Computed values

- clean (100)-oriented TiN surface, intact adsorbed HCHO, areal coverage of 0.86 per square nanometer: r2SCAN on r2SCAN+rVV10 geometries work function with the adsorbate 3.28 eV